Computed values

HSE06 ΔSCF on r2SCAN+rVV10 geometries gives a Si atom (bonded to 4 F, and to O of the surface) of intact adsorbed SiF4 on bare anatase-phase TiO2 (101) substrate (areal coverage of 0.86 per square nanometer) (remark: not checked against measurements; at best metastable, as a reacted form is lower) a ΔBE(Si 2p3/2) vs. gas-phase SiF4 (reference Si bonded to 4 F) of -2.63 eV. PBEsol on HSE06 geometries gives Al on Zr's site next to a vacancy of O in monoclinic ZrO2 (P21/c) (charge +2, spin 1/2, on the O site with 3 Zr at a mean 2.09 Å, about C1 symmetry, nucleus: Zr with 6 O at 2.02 to 2.22 Å, 2.15 Å from the atom with the most spin) (remark: the isotropic part lacks core polarization) a ⁹¹Zr anisotropic hyperfine coupling constant b (A∥ = a + 2b) of 0.36 MHz. optB88-vdW//rev-vdW-DF2 predicts that the reaction [CH3][N]1[SiH]2[N]([CH3])[C]12[CH3]* → [CH3][N]1[Si]2[N]([CH3])[C]12[CH3]* + H* on Co(0001) (remark: not checked against measurements) has a reaction energy for separately adsorbed reactants and products of -0.24 eV. RPBE//rev-vdW-DF2 predicts that the I-loss step SiI3OCH(CH2N(CH3)2)(CH3)* → SiI2OCH(CH2N(CH3)2)(CH3)* + I* on the mixed Ni/Si-terminated NiSi(010) slab (axes b < a < c) (remark: the surface itself rearranges; it probably has a faster way to split; may include a sideways shift of the top layer, which this method favours) has an energy barrier for the surface reaction from the adsorbed initial state of 0.73 eV. TASK predicts that C replacing Ga near the interface between an Al2O3 overlayer and GaN(0001) (5.9 Å from the Al2O3/Ga-face GaN(0001) interface (interface 1), on the GaN side) (remark: one site in one model; shallow levels aren't counted) has an energetically favoured charge state with EF at the top of the GaN valence band of 1 e and a stable charge state at the CBM of GaN of 0.00 e. DFT (r2SCAN) predicts that an In atom (bonded to 5 O; to 4 O without the defect; 1.75 Å from the defect) at an O vacancy (charge +2; the missing O was bonded to 2 In and 1 Ga; nearest metals In at 1.7 Å, Ga at 2.1 Å, In at 2.5 Å, Ga at 2.8 Å and Zn at 3.0 Å) in In-Ga-Zn oxide (amorphous, 2:3:1 metal atomic ratio) (remark: not checked against measurements; a learned potential made the glass; includes a lasting rearrangement of the glass; without the cell's charged background, about 0.2 eV higher per unit of positive charge; with the core hole its sign may differ) has an initial-state In 1s core-level shift (CLS) from the mean In binding energy in the defect-free film of 0.70 eV and an initial-state In 1s core-level shift (CLS) from the same atom's binding energy in the pristine structure of 0.73 eV. PBEsol ΔSCF on r2SCAN geometries gives a complex of yttrium at the tin position and hydrogen in an interstitial position in tetragonal SnO (charge 0, atom: Y with 1 H at 2.06 Å and 4 O at 2.22 to 2.23 Å, part of the defect) (remark: such values missed their lab check, which had only other elements; less sure, as charge may have moved towards the hole) a ΔEB(Y 3d) relative to Y_Sn (q = +1) of -0.76 eV. r2SCAN with half a core hole predicts that an O atom (neighbours Zn at 1.92 Å (which has 4 O), Zn at 2.02 Å (5 O), In at 2.15 Å (5 O), In at 2.23 Å (6 O)) in amorphous indium-zinc oxide (2:1 In:Zn) (defect-free quenched configuration #7, spectral broadening 1 eV, measured ZnO peak used as the energy calibration standard) (remark: not checked against measurements; a learned potential made the glass) has an oxygen K-edge photoabsorption cross section at peak 1 of 6 of 0.95 Mb, a σ_abs at O K-edge peak 2 of 6 of 0.84 Mb, a peak absorption cross section σ_peak at the oxygen K edge (3rd peak out of 6) of 0.95 Mb, a peak absorption cross section σ_peak at the oxygen K edge (4th peak out of 6) of 0.99 Mb, a peak absorption cross section σ_peak at the oxygen K edge (5th peak out of 6) of 0.45 Mb and a peak absorption cross section σ_peak at the oxygen K edge (6th peak out of 6) of 0.45 Mb. HSE06 on r2SCAN geometries predicts that an H atom (of a hydroxyl; nearest O at 0.967 and 2.57 Å; its O has Ga at 1.93 Å (which has 5 O), In at 2.30 Å (6 O)) at interstitial H (charge +1; as a hydroxyl; nearest metals Ga at 2.4 Å, In at 2.8 Å, Ga at 2.8 Å, Ga at 3.0 Å and In at 3.1 Å) in In-Ga-Zn oxide (amorphous, 1:4:1 metal atomic ratio) (remark: such values missed their lab check, which had only other elements; a learned potential made the glass) has a nuclear quadrupole coupling constant C_Q of ²H of 0.301 MHz and an asymmetry ηQ of the quadrupole coupling tensor of 0.07. transition-state theory with Eckart tunneling on CCSD(T)//ωB97X-D3(BJ) gives the gas-phase ligand exchange BBr3 + TiCl4 → BBr2Cl + TiBrCl3 (remark: not checked against measurements; its basis overbinds saddles with such heavy atoms, so the barrier is probably too low) a log₁₀[k∞(100 °C)/(cm³ molec⁻¹ s⁻¹)] of -19.6, a log₁₀[k∞(200 °C)/(cm³ molec⁻¹ s⁻¹)] of -18.6, a log₁₀[k∞(300 °C)/(cm³ molec⁻¹ s⁻¹)] of -17.9 and a log₁₀[k∞(400 °C)/(cm³ molec⁻¹ s⁻¹)] of -17.4. ωB97M-V/SMD//B3LYP-D4 gives the conversion of Br2 and AlCl2(SbH2)(H2O) to SbH2Br and AlBrCl2(H2O) in an aqueous medium (un-ionized molecules at 1 M in pure water, without explicit solvation) (remark: checked against only a few measurements) a ΔG of reaction (25 °C) of -296.6 kJ mol⁻¹ and a reaction energy (electronic, no ZPE or thermal corrections) of -294.6 kJ mol⁻¹. DFT (r2SCAN) gives wurtzite ZnO with Be on 25% of the cation sites ((0001) film at 0% biaxial strain, one quasi-random Zn36Be12O48 cell, lowest unconstrained path found for polarization reversal in 48 formula units) (remark: not checked against measurements) a polarization switching barrier of 46.4 meV per formula unit. PBEsol ΔSCF on r2SCAN+rVV10 geometries gives a C atom (in CF; bonded to F, and to O and Hf of the surface) of reacted CF2 (split into CF (on Hf and O) and F (on Hf)) on bare monoclinic-phase HfO2 (-111) substrate (areal coverage of 0.76 per square nanometer) (remark: not checked against measurements; other products may be lower; less sure, as electrons probably drifted into a level that the hole pulls down) a ΔBE(C 1s) vs. gas-phase CF2 (reference C bonded to 2 F) of -4.58 eV. hybrid DFT (HSE06) gives a complex of zinc at the gallium position and an antimony vacancy in zincblende GaSb (most stable geometry for each charge state) (remark: a charge isn't stable at this strain; not checked against measurements) a ΔE_form at ε_vol = -1.5% (hydrostatic), q = +2, EF at VBM of 137 meV, a formation energy relative to the unstrained crystal at -2% biaxial strain in the (001) plane, most stable orientation, defect charge +2, Fermi energy at the valence band edge of 333 meV and a ΔE_form (-1% strain, uniaxial stress ∥ [110], q = +2, EF at VBM, most stable orientation) of 159 meV. rev-vdW-DF2 predicts that an antiparallel MgBr2/SnSe2 heterobilayer (MgBr2 on top) in AbC CbA stacking (stacking sequence read from the bottom up, capital letters denote anions, lattice-matched by strain) (remark: not checked against measurements; sensitive to the choice of valence shells) has a ΔE vs. AbC AcB stacking of 59.84 meV per unit cell and a d_int (distance between the layers' facing atomic planes) of 3.826 angstrom. rev-vdW-DF2//r2SCAN+rVV10 predicts that SiMe3Cl adsorbed on bare 4H-SiC(11-20) (associative (non-dissociative) adsorption at 0.93 nm⁻²) (remark: the same calculation in r2SCAN+rVV10 missed its lab check; at best metastable, as a reacted form is lower in r2SCAN+rVV10) has an adsorption energy, negative when adsorption is favourable of -0.82 eV.